compound; space group; functional; calculated lowest direct band-gap energy E_dir [eV]
Cs2RbIrO6; Fm-3m; HSE06; 1.515